Calculated properties

According to scattering in proportion to the density of states in r2SCAN with spin-orbit coupling, Cu2SiSe3 (space group Imm2) (temperature: 600, doping: 20) has a Seebeck coefficient α with DOS-proportional scattering at an n-type carrier density of 10²⁰ cm⁻³ and 600 K of -66 uV/K and a thermoelectric power for 10²⁰ holes/cm³ at 600 K in the DOS scattering model of -38 uV/K.

At the hybrid DFT (HSE06) level, In2O2(CO3) (space group P1) shows an enthalpy of formation of -1.5 eV/atom.